Computed values

With LDA on PBEsol geometries, we obtain for randomly placed V vacancies in VSi2 (P6222) (3.2 per 100 lattice sites, or 10% of the V sites) a density of states at the Fermi level of 0.42 states/(eV atom).
With r2SCAN, we obtain for S substituting for Si at the coincidence interface of tetragonal MoSi2(110) with Ti-terminated TiN(111) (most stable site, one solute atom per 0.71 nm², matched at 4:9 surface cells, rotated by 0.1°, TiN strained by 0.9% and 0.6%) (remark: an idealized interface, with no sites tried inside the TiN) a smallest S-Ti spacing around the S solute of 2.36 Å, a smallest S-Mo spacing around the S solute of 2.46 Å, a smallest S-Si spacing around the S solute of 2.61 Å, a Bader partial charge of the S impurity atom of -1.06 e, an on-site moment of the S solute by Hirshfeld population analysis of 0.00 μB and a Voronoi cell volume of the S solute of 13.3 Å3.
Calculations on β-Si3N4(0001) (F: 6.0 nm⁻², NH: 6.0 nm⁻²) plus 4.0 adsorbed HF per nm² (1.50 nm² cell) with HSE06//r2SCAN+rVV10 (remark: a rebuilt layer, which a real surface needn't reach) yield a ΔE_vac vs. the unmodified surface (referenced to the potential deep in the slab) of 0.20 eV.
With r2SCAN with HSE06 band edges, we obtain for a Ni-for-Ga substitution in monoclinic Ga2O3 (on the 4i site with 6 O neighbours at a mean 2.00 Å) (remark: this method missed its lab check) an upper limit of the stable charge-state range of 1 e and a lower limit of the stable charge states of -1 e.
Calculations on the reaction [C5H14NSi]* + Hf(OtBu)4 → OtBu* + [C5H14NSi]Hf(OtBu)3* (Hf(OtBu)4 = tetrakis(tert-butoxo)hafnium) at a full inhibitor layer of (dimethylamino)trimethylsilane (bound by SiMe3(NMe2) → SiC5H14N* + ½ H2; 1.9 per nm²) on Ru(0001) (clean surface) (1.57 nm² cell, gas at 10 Pa) with transition-state theory on optB88-vdW//r2SCAN+rVV10 (remark: not checked against measurements; a structure isn't fully relaxed; from a constrained structure, not a true saddle; with estimated vibrations) yield a log10 of the rate constant from the adsorbed state in s⁻¹ at 250 °C of -10.8.
Calculations on a C atom (in C4H13HfN2O; bonded to 3 H and N; one of 4 alike) of the adsorbed product of the step O-Hf(NMe2)3* + H2O → O-Hf(NMe2)2(OH)* + HNMe2 (earlier: Hf(NMe2)4 binds at O-H and loses NMe2 as HNMe2) on hydroxylated m-HfO2(-111) slab with 2.3 singly coordinated and 2.3 bridge-bonded OH groups per nm² of surface (coverage 0.76 per nm²) with r2SCAN on r2SCAN+rVV10 geometries (remark: the product may have lower forms) yield a Bader charge on C in the ground state of 0.19 e, a Bader charge of C with the core hole (hole charge included) of -0.83 e, a ΔN_Bader of the adsorbate (core-hole state minus ground state, overestimates charge transfer) of 0.19 and a difference between the highest and lowest initial-state C 1s shifts of like atoms of 0.17 eV.
Calculations on Mo growth on Mo(110) by thermal ALD, half-cycle A: MoO2I2, half-cycle B: H2O (doses: 10 Pa for 2 s then 100 Pa for 10 s, with 5 s purges) with a mean-field microkinetic model on RPBE//rev-vdW-DF2 (worse than guessing on published processes) (remark: this model missed its lab check; saturation is unsure, as dense layers rebuild the surface; no growth of Mo; that may be false, as this functional puts deposition too far uphill) yield a net Mo loading per cycle at T = 100 °C of 0.00 atoms/nm² and a net Mo loading per cycle at T = 200 °C of 0.00 atoms/nm².
Calculations on interstitial B diffusion in indium gallium zinc oxide (InGaZnO4) (P2/m) (with its cations ordered, path: the lowest for long-range travel along one line, charge +3) with HSE06 (remark: a rival form or path lies close; not checked against measurements) yield a lowest eigenvalue of the saddle-point elastic dipole tensor relative to the orientation-averaged ground state (positive for lattice expansion) of -0.8 eV, an intermediate principal component of the activation elastic dipole, saddle point minus orientation-averaged ground state (positive if it expands the crystal) of 3.8 eV and a max. principal value of the migration dipole tensor, transition state minus orientational average of the ground state (> 0 for expansion) of 6.0 eV.
Calculations on the reaction Si-H* + MgCp2 → Si-Mg(C5H5)* + CpH (ligand exchange on a hydrogen-ended surface) on Si(111) with all top-layer Si atoms singly H-terminated (1.15 nm² cell) with HSE06-D3(BJ)//r2SCAN+rVV10 with a ωB97M-V cluster correction (remark: not checked against measurements) yield an activation energy Ea measured from the adsorbed state of 1.85 eV, a ΔETS (vs. separated reactants) of 1.40 eV, a reverse activation energy relative to the adsorbed products of 1.28 eV and a largest energy rise from any state to any later state along the reaction coordinate, including product desorption of 1.85 eV.
Calculations on Ru dissolved interstitially in a-SiCN:H with 39% H (charge -1, mean over cells' lowest sites) with r2SCAN (remark: this method missed its lab check; the glass is a bond-switching model) yield a minimum interatomic distance to Ru of 1.78 Å.
With ωB97M-V/SMD//B3LYP-D4, we obtain for the aqueous Si(OH)2F-H + HF2⁻ reaction (Si-H bond broken) (3 further explicit waters, etchant at 1 mol/L, associative path) (remark: this method missed its lab check) a ΔG‡ at 25 °C (maximum rise in G from the reactants or any prior minimum) of 54.2 kJ/mol, a log10 of the pseudo-first-order Eyring rate constant per bond in s⁻¹ at 25 °C and 1 mol/L etchant of 3.3 and a common logarithm of the per-bond second-order rate constant k2 in L mol⁻¹ s⁻¹ (Eyring theory, 25 °C, infinite dilution) of 3.3.
With r2SCAN, we obtain for F_O in amorphous In-Zn oxide (In:Zn = 2:1) (charge +1, as a fluoride ion, with F bonded to Zn at 1.96 Å, In at 2.13 Å, Zn at 2.46 Å) (remark: a learned potential made the glass) a highest harmonic vibrational frequency of the defect atoms (host fixed) of 423 1/cm and a Bader partial charge on that fluorine of -0.79 e.
With r2SCAN+rVV10, we obtain for the reaction Si-H + H2O → Si-OH + H2 of one molecule with one Si-H bond in hydrogenated amorphous silicon carbonitride (SiCN:H) with 21% H (modelled as Si46N32C26H28) (at one 1.48 Å bond picked as typical, with the attacked Si bonded to 1 H, 1 N and 2 C, and the leaving H to 1 Si, with the molecule beside it, before it reacts) (remark: the glass is a bond-switching model) a Bader charge on Si at the site of attack of 2.78 e, a QTAIM charge of the leaving H atom of -0.67 e, a Bader effective charge of the O atom originating from the molecule of -1.26 e and a net atomic charge of the transferred H from Bader analysis of 0.62 e.
With rev-vdW-DF2, we obtain for CCN* → C2* + N* on the Si-terminated NiSi2(111) surface (remark: the surface itself rearranges; a much lower path may exist) a d(C–N) at the transition state for the bond being cleaved of 2.06 Å, a modulus of the imaginary harmonic frequency of the transition structure on a rigid slab of 370 1/cm, a q_Bader(ads) at the TS of -3.32 e and a zero-point energy correction to the forward activation energy of -0.06 eV.
With CCSD(T)//ωB97X-D3(BJ), we obtain for the gas-phase dissociative ionization e⁻ + GeH3(NHMe) → GeH3 + NHMe⁺ (rearranged) + 2 e⁻ (remark: not checked against measurements) a thermochemical threshold at 0 K of 9.26 eV.
Calculations on an isolated pair of neutral F and Cr atoms (lowest electronic state found, spin-unrestricted) with scalar-relativistic r2SCAN yield a twice the total spin projection (2S_z) at 0.125 Å of 3, a twice the total spin projection (2S_z) at 0.15 Å of 3, a twice the total spin projection (2S_z) at 0.2 Å of 1, a twice the total spin projection (2S_z) at 0.25 Å of 1, a twice the total spin projection (2S_z) at 0.3 Å of 1 and a twice the total spin projection (2S_z) at 0.35 Å of 1.
With r2SCAN-D4//ωB97X-D3(BJ), we obtain for the reactant complex of the gas-phase ligand exchange Si(CH3)3(N(CH3)2) + Zn(C2H5)2 → Si(CH2CH3)(CH3)2(N(CH3)2) + Zn(C2H5)(CH3) (singlet) (remark: not checked against measurements) an enthalpy at 298 K with respect to the infinitely separated reactants of -39.3 kJ/mol.
With RPBE on r2SCAN geometries, we obtain for Ag diffusion via vacancies in tantalum carbide (TaC) (Fm-3m) (on Ta's site, paired with a vacancy of Ta) (remark: not checked against measurements; activation energies built on it missed their lab check) a migration barrier in all three dimensions of 4.31 eV and a maximum saddle-point energy of the dopant-moving jumps, with the lowest dopant–vacancy pair as zero of 0.60 eV.
With HSE06, we obtain for H interstitial in a metal–insulator–metal stack of amorphous HfO2 with Pt(111) electrodes (1.9 Å from the electrode's outer plane at interface 1, 9.9×10¹³ per cm²) (remark: one site in one model; run without spin; not checked against measurements) a formation energy with the electron reservoir at the electrode Fermi level and H2 molecules as the atomic reservoir of -1.00 eV.
Calculations on the reaction O-H* + AlEt3 → O-AlEt2* + C2H6 (AlEt3 = triethylaluminium) at a full inhibitor layer of (dimethylamino)trimethylsilane (bound by SiMe3(NMe2) + H* → SiC3H9* + C2H7N; 2.8 per nm²), less one molecule per cell, on amorphous SiO2 with 4.1 OH per nm² (1.45 nm² cell, gas at 10 Pa) with transition-state theory on rev-vdW-DF2//r2SCAN+rVV10 (remark: not checked against measurements; one patch of a glass that a learned potential made; the slab has a lower form; with estimated vibrations) yield a log10 of the net turnover frequency in s⁻¹ at 150 °C, neglecting competing reactions of 0.3, a log10 of the net turnover frequency in s⁻¹ at 250 °C, neglecting competing reactions of -0.2 and a log10 of the net turnover frequency in s⁻¹ at 350 °C, neglecting competing reactions of -0.5.
With HSE06, we obtain for near-interfacial V_O defect with one N atom added, a-Al2O3 on a-InGa3Zn2O8 (0.4 Å into the amorphous Al2O3 from interface 2) (remark: one site in one model; includes a wider rearrangement of the stack; an unsure charge correction; this method missed its lab check) a (+4/+3) charge transition level above the VBM of amorphous InGa3Zn2O8 of 1.82 eV and a (+4/+2) charge transition level above the VBM of amorphous InGa3Zn2O8 of 1.85 eV.
With CCSD(T)//ωB97X-D3(BJ), we obtain for the gas-phase dissociative ionization e⁻ + 1,3-C4F6 → CF2CFCFCF + F⁺ + 2 e⁻ (parent molecule: hexafluoro-1,3-butadiene) a thermochemical threshold at 0 K of 22.79 eV.
With a collision-limit estimate on ωB97M-V//PBE0-D3(BJ), we obtain for the gas-phase reaction Zn(OAc)2 → Zn(OAc) + OAc (remark: not checked against measurements) an upper-limit estimate of log10(k∞ / s⁻¹) at T = 200 °C of -28.7, an upper-limit estimate of log10(k∞ / s⁻¹) at T = 300 °C of -20.2 and an upper-limit estimate of log10(k∞ / s⁻¹) at T = 400 °C of -14.2.
Calculations on gaseous Al(iPr)3 (name: triisopropylaluminium) with ωB97M-V without VV10//ωB97X-D3(BJ) yield a permanent electric dipole moment of 0.16 D.
Calculations on gaseous WF5(OSiMe3)⁺ (doublet, cation of: pentafluoro(trimethylsiloxo)tungsten) with ωB97X-D3(BJ) yield a zero-point energy correction of 3.426 eV.
Calculations on scission of surface-bound CNH into surface-bound NH and a carbon adatom on Cu(111) with optB88-vdW//rev-vdW-DF2 (remark: the same calculation in rev-vdW-DF2 missed its lab check) yield an activation energy from the adsorbed reactant of 2.70 eV.
With HSE06, we obtain for lithium calcium germanide (LiCa2Ge3) (Pnnm) (r2SCAN structure, axes c < a < b) an average Fermi velocity of 7.03 ×10⁵ m/s.
Calculations on the reaction Zr* + F* + HBr(g) → ZrBr* + HF(g) at a top Zr atom (originally bonded to 6 F) on (100) crystal plane of beta-phase ZrF4, as a surface (1.54 nm² cell) with RPBE//r2SCAN+rVV10 (remark: not checked against measurements) yield a ΔE_rxn for the ligand-uptake step of 0.42 eV.
Calculations on gaseous IrCp(CO)(NCMe)⁺ (doublet, cation of: (acetonitrile)(carbonyl)(cyclopentadienyl)iridium) with ωB97X-D3(BJ) yield a zero-point energy correction of 3.854 eV.
Calculations on an O atom (bonded to 1 In and 3 Zn; 2.93 Å from the defect) at interstitial H (charge -1; as a hydroxyl; nearest metals Zn at 2.3 Å, Zn at 2.4 Å, Zn at 2.4 Å, Zn at 2.5 Å and In at 2.8 Å) in amorphous In-Zn-O with In:Zn = 1:5 with LAK on r2SCAN geometries (remark: such values missed their lab check; a learned potential made the glass; it may ionize in a larger cell; metals trap two of the electrons, and in HSE06 such forms are almost never as stable as charge +1) yield a ¹⁷O quadrupolar coupling constant C_Q of -1.31 MHz.
Calculations on gaseous SiCl2(SH) (name: dichloro(sulfanyl)silicon) with PBE0-D3(BJ)//ωB97X-D3(BJ) (remark: not checked against measurements) yield a first vertical ionization energy of 8.64 eV, an adiabatic ionization energy of 7.47 eV, an EA (vertical) of 1.61 eV, an adiabatic electron affinity Eea of 2.55 eV and a VDE (anion) of 3.43 eV.
With ωB97M-V with measured sublimation enthalpies, we obtain for the reaction Ir(CH2CHCHCH2)Cp(g) + 9 NH3(g) → Ir(s) + 9 HCN(g) + 29/2 H2(g) (remark: this method missed its lab check) a ΔHr at 298 K of 15.00 eV.